First-principles data

Cr2As (P4/nmm) | GGA-PBEsol (remark: doubtful) | DOS near E_F (about ±0.2 eV): 0.698 states/eV per atom | spin polarisation in the vicinity of the Fermi level: -38.31 % | maximum site-projected spin moment: 1.347 μB; vs measured: ordered moment 0.4 μB (Cu2Sb type, for Cr, M(I) site)
CdVBi2 (R-3m) | GGA-PBEsol | DOS near E_F (about ±0.2 eV): 0.697 states/eV per atom | ⟨v_F⟩: 3.468 10⁵ m/s
Nb (Im-3m) | GGA-PBEsol | DOS near E_F (about ±0.2 eV): 1.482 states/eV per atom | ⟨v_F⟩: 5.728 10⁵ m/s
Ru3Ir5 (Amm2), -1.2% biaxial strain in the (001) plane | LAK (remark: doubtful: the k-mesh, or the interpolation on it, may be too coarse) | DOS near E_F (about ±0.2 eV): 0.903 states/eV per atom
AsGa3InN3 (Amm2, no. 38) | r2SCAN+D3(BJ)-ATM | DOS near E_F (about ±0.2 eV): 0.056 states/eV per atom
SeTe3VW (P3m1, no. 156) | optB88-vdW (remark: doubtful) | DOS near E_F (about ±0.2 eV): 0.172 states/eV per atom | spin polarisation in the vicinity of the Fermi level: -29.35 %
Ca2GeLi (F-43m, no. 216) | MS2 | DOS near E_F (about ±0.2 eV): 0.621 states/eV per atom
CGeSi2 (P3m1, no. 156), biaxial ε_∥ = +2%, (0001) plane | GFN1-xTB (tight binding) | DOS near E_F (about ±0.2 eV): 0.162 states/eV per atom | ⟨v_F⟩: 2.683 10⁵ m/s | strain energy: 7.918 meV atom⁻¹ | mean in-plane stress σ_∥ (positive = tensile): 3.506 GPa
SnGeCS (R3m), at 4 GPa | r²SCAN | DOS near E_F (about ±0.2 eV): 0.201 states/eV per atom
CsCl-type CoGa, uniaxially strained by -3.6% along [110] | RPBE | DOS near E_F (about ±0.2 eV): 0.573 states/eV per atom | ⟨v_F⟩: 3.086 10⁵ m/s | strain energy: 6.406 meV atom⁻¹ | uniaxial stress (tension positive): -4.854 GPa
Au3In2Sn3 (Pm), -3.6% biaxial strain in the (010) plane, other dimensions held | GGA-PBE (remark: doubtful) | DOS near E_F (about ±0.2 eV): 0.459 states/eV per atom
Pt3Ru5 (P-6m2, no. 187), biaxial ε_∥ = -2%, (0001) plane | r²SCAN | DOS near E_F (about ±0.2 eV): 1.006 states/eV per atom | strain energy: 22.28 meV atom⁻¹ | mean in-plane stress σ_∥ (positive = tensile): -13.35 GPa
TaZrS3Te (P3m1), at 0.5 GPa | GGA-PBEsol | DOS near E_F (about ±0.2 eV): 0.550 states/eV per atom
AlOScSi (R-3m, no. 166) | LDA | DOS near E_F (about ±0.2 eV): 0.130 states/eV per atom
NaAu2 (Fd-3m) | r²SCAN | DOS near E_F (about ±0.2 eV): 0.234 states/eV per atom
N2NbZr (P4/mmm, no. 123), uniaxially strained by +1.5% along [100] | r²SCAN | DOS near E_F (about ±0.2 eV): 0.455 states/eV per atom
GaIn2Se3 (Immm, no. 71), same cell size and shape as In2GaTe3 | GGA-PBE | DOS near E_F (about ±0.2 eV): 0.413 states/eV per atom
L12 FePt3 | GGA-PBE (remark: not the ground state) | DOS near E_F (about ±0.2 eV): 1.123 states/eV per atom | ⟨v_F⟩: 3.035 10⁵ m/s | spin polarisation in the vicinity of the Fermi level: -35.99 % | Hill shear modulus: 80.42 GPa | VRH-averaged elastic modulus E: 215.6 GPa | elastic tensor component C12: 185.8 GPa
As4CMoW4 (P3m1, no. 156), -2.25% (11-20) biaxial strain, out-of-plane dimension fixed | r²SCAN | DOS near E_F (about ±0.2 eV): 0.352 states/eV per atom | strain energy: 30.26 meV atom⁻¹ | mean in-plane stress σ_∥ (positive = tensile): -15.18 GPa
Ag3Cu3Sn2 (Pm, no. 6), biaxial ε_∥ = +2%, (100) plane | GGA-PBE | DOS near E_F (about ±0.2 eV): 0.286 states/eV per atom | strain energy: 3.245 meV atom⁻¹ | mean in-plane stress σ_∥ (positive = tensile): 1.593 GPa
Co3MoNi3Ta (Pm, no. 6), biaxial ε_∥ = -0.75%, (001) plane | GGA-PBE | DOS near E_F (about ±0.2 eV): 0.690 states/eV per atom | strain energy: 1.923 meV atom⁻¹ | mean in-plane stress σ_∥ (positive = tensile): -3.437 GPa
SrHf5 (P2/m), +2.25% uniaxial strain along [010] | r²SCAN | DOS near E_F (about ±0.2 eV): 1.131 states/eV per atom | strain energy: 4.224 meV atom⁻¹ | uniaxial stress (tension positive): 2.528 GPa
AgCuSn (I4mm, no. 107), at 4 GPa | r²SCAN | DOS near E_F (about ±0.2 eV): 0.273 states/eV per atom | ⟨v_F⟩: 10.85 10⁵ m/s
O4VW (Cmmm, no. 65) | LAK | DOS near E_F (about ±0.2 eV): 0.268 states/eV per atom | spin polarisation in the vicinity of the Fermi level: 73.30 % | maximum site-projected spin moment: 1.797 μB
AgNi (P-6m2, no. 187) | GGA-PBE (remark: doubtful) | DOS near E_F (about ±0.2 eV): 1.047 states/eV per atom | spin polarisation in the vicinity of the Fermi level: -37.71 % | maximum site-projected spin moment: 0.195 μB
Fe2Co (Fmmm), +1.5% biaxial strain in the (010) plane, other dimensions held | LDA | DOS near E_F (about ±0.2 eV): 0.635 states/eV per atom | ⟨v_F⟩: 4.142 10⁵ m/s | spin polarisation in the vicinity of the Fermi level: -46.55 % | maximum site-projected spin moment: 2.589 μB
Bi2I2SbTa (P-6m2, no. 187) | GGA-PBE | DOS near E_F (about ±0.2 eV): 0.667 states/eV per atom
Hf2CSi (Imm2) | GGA-PBEsol | DOS near E_F (about ±0.2 eV): 0.717 states/eV per atom | ⟨v_F⟩: 3.345 10⁵ m/s
HfTaB2 (P4/mmm), on the lattice of HfTaC2 | GGA-PBEsol | DOS near E_F (about ±0.2 eV): 0.281 states/eV per atom | ⟨v_F⟩: 8.343 10⁵ m/s
ReSTe (P-6m2) | PBE+D3(BJ) | DOS near E_F (about ±0.2 eV): 0.878 states/eV per atom
B2 AlDy | r²SCAN | DOS near E_F (about ±0.2 eV): 4.318 states/eV per atom | ⟨v_F⟩: 0.742 10⁵ m/s | spin polarisation in the vicinity of the Fermi level: -92.00 % | maximum site-projected spin moment: 4.836 μB
SnPtS2Te2 (P2/m), -0.75% biaxial strain in the (001) plane | GGA-PBEsol | DOS near E_F (about ±0.2 eV): 0.254 states/eV per atom | strain energy: 0.797 meV atom⁻¹ | mean in-plane stress σ_∥ (positive = tensile): -0.565 GPa